Within DFT (r2SCAN), an O atom (bonded to 4 In at 2.10 to 2.18 Å) in In2O3 with an amorphous structure (non-defective cell, melt-quench realization 6) (remark: such values missed their lab check; a learned potential made the glass) is found to have a ¹⁷O NMR quadrupolar coupling parameter C_Q of 2.21 MHz and an asymmetry ηQ of the quadrupole coupling tensor of 0.75. Within hybrid DFT (HSE06), an O vacancy with added 2 F near the interface of monoclinic HfO2(001) on amorphous SiO2 (0.5 Å into the monoclinic HfO2 from interface 2) (remark: one site in one model; includes a wider rearrangement of the stack; not checked against measurements) is found to have a binding energy (positive if bound) relative to 2 separate atoms of interstitial F 4.7 Å into the amorphous SiO2 (Fermi level at the VBM of monoclinic HfO2) of 7.20 eV, a binding energy (positive if bound) relative to 2 separate atoms of interstitial F 4.7 Å into the amorphous SiO2 (Fermi level at mid-gap of monoclinic HfO2) of 7.20 eV and a binding energy (positive if bound) relative to 2 separate atoms of interstitial F 4.7 Å into the amorphous SiO2 (Fermi level at the CBM of monoclinic HfO2) of 1.89 eV. Within r²SCAN+rVV10, a C atom (bonded to 3 H and N; one of 6 alike) of intact adsorbed SiH(NMe2)3 on bare GaAs(110) (coverage 0.74 per nm²) is found to have a shortest C–H bond length of 1.09 Å, a max. C-H bond distance of 1.10 Å, a carbon–nitrogen bond length of 1.46 Å and a height above the topmost non-hydrogen atom of the adsorbate-free surface of 4.0 Å. Within B3LYP-D4/C-PCM, the transition state in the aqueous oxidation of the Ge-Ge bond of GeH3-GeH3 (a cluster model of germanium) by ClO⁻ (3 further explicit waters, etchant at 1 mol/L, one-step oxidation; at this point: 2 Ge-O bonds form, Ge-Ge breaks and O-Cl breaks) is found to have a d(Ge–Ge) for the bond to the leaving group of 2.572 Å, a magnitude of the imaginary wavenumber of 466 cm-1, an incipient Ge–O bond length of 2.611 Å and a ∠(incoming group···central atom–leaving group) of 46 deg. bulk InAs (F-43m) in which 3.12% of the indium sites are occupied by scandium (impurity density 5.6×10²⁰ cm⁻³) (non-SOC calculation, ordered array of charge-neutral dopants, undoped r2SCAN+rVV10 cell parameters) was studied in TASK on r²SCAN geometries (remark: not checked against measurements), where its doped-to-undoped conduction band velocity ratio at the filling level for one electron per dopant, corrected for supercell band folding equals 0.89, its unfolded conduction-band spectral weight at the Fermi level expected for one electron per dopant equals 86 %, its scandium admixture in the conduction band at the level reached if each dopant gave one electron equals 5.1 % and its projected weight of the undoped conduction band on the atom to be replaced, at the level one electron per dopant would reach equals 1.8 %. Within r²SCAN+rVV10, the reaction O-Sn(NMe2)2(OH)* + H2O → O-Sn(NMe2)(OH)2* + HNMe2 (co-reactant's ligand exchange; following O-H* + Sn(NMe2)4 → O-Sn(NMe2)3* + HNMe2 and then O-Sn(NMe2)3* + H2O → O-Sn(NMe2)2(OH)* + HNMe2; the grafted Sn is bonded to one O of the surface) on α-cristobalite SiO2(101) at a hydroxyl coverage of 4.9 nm⁻² (one OH per silanol Si) (simulation box cross-sectional area: 1.63 nm2) (remark: charges from the smooth valence density) is found to have a Bader charge on the reacting Sn atom in the transition state of 2.34 e and a Bader charge on the reacting N atom in the transition state of -1.21 e. Within r²SCAN+rVV10, neodymium-doped tetragonal ZrO2 (space group P42/nmc) with Nd on 6.25% of its cation sites and compensating vacancies on 1.56% of its O sites (in-plane cell vectors of the polar phase's (111) plane scaled by -2% biaxial strain, own orientation of lowest energy, one special quasi-random Zr30Nd2O63 cell) is found to have a mean Bader charge on Nd atoms of 2.22 e, a mean Bader charge on Zr atoms of 2.69 e and a mean Bader charge on O atoms of -1.35 e. Within hybrid DFT (HSE06), an O vacancy near the interface of Al2O3 on Si(001) (1.0 Å into the amorphous Al2O3 from interface 2, the lower (001) face of Si against Al2O3, at a site bonded to 2 Al + 1 Si) (remark: one site in one model; one charge is only metastable; a lower structure may be missing; this method missed its lab check) is found to have a thermodynamic transition level ε(+2/+1) relative to the Si valence band maximum of -0.03 eV, a trap depth below the Si conduction band, +2/+1 transition of 1.15 eV, a (+2/+1) charge transition level above the VBM of amorphous Al2O3 of 3.32 eV and a separation between the amorphous Al2O3 conduction-band edge and the +2/+1 trap level, EC − Et of 2.12 eV. Within G0W0@ωB97X-D3(BJ)//ωB97X-D3(BJ), gaseous Sc(MeCp)2 (name: bis(methylcyclopentadienyl)scandium) (remark: not checked against measurements) is found to have a BE of occupied level 19 (levels counted from the highest, degeneracies grouped) of 26.4 eV, a BE of occupied level 20 (levels counted from the highest, degeneracies grouped) of 35.3 eV and a BE of occupied level 21 (levels counted from the highest, degeneracies grouped) of 36.3 eV. gaseous MoO(Me-amd) (name: (N,N'-dimethylacetamidinato)oxomolybdenum) was studied in G0W0@ωB97X-D3(BJ)//ωB97X-D3(BJ) (remark: not checked against measurements), where its BE of occupied level 1 (levels counted from the highest, degeneracies grouped) equals 6.7 eV, its BE of occupied level 2 (levels counted from the highest, degeneracies grouped) equals 7.4 eV, its BE of occupied level 3 (levels counted from the highest, degeneracies grouped) equals 8.3 eV, its BE of occupied level 4 (levels counted from the highest, degeneracies grouped) equals 8.7 eV, its BE of occupied level 5 (levels counted from the highest, degeneracies grouped) equals 9.0 eV and its BE of occupied level 6 (levels counted from the highest, degeneracies grouped) equals 10.5 eV. A Ga atom (bonded to 4 O; 1.99 Å from the defect) at an O vacancy (charge 0; the missing O was bonded to 3 Ga; nearest metals Ga at 1.5 Å, Ga at 1.5 Å, Ga at 2.0 Å, Ga at 3.2 Å and Zn at 3.3 Å) in amorphous Ga-Zn oxide (Ga:Zn = 5:1) was studied in LAK on r²SCAN geometries (remark: such values missed their lab check; a learned potential made the glass), where its ⁷¹Ga quadrupole coupling constant (C_Q) equals 26.1 MHz. one H substituting for O in amorphous In-Hf-Zn oxide (In:Hf:Zn = 3:1:2) (In–H–In bridge in charge state +1, bonds of 1.91 and 1.99 Å, min. H···O separation 2.68 Å) was studied in DFT (r2SCAN) (remark: a learned potential made the glass; this method's wavenumbers just missed their lab check), where its maximum harmonic vibrational wavenumber of H equals 1390 cm-1 and its Bader charge of H equals -0.49 e.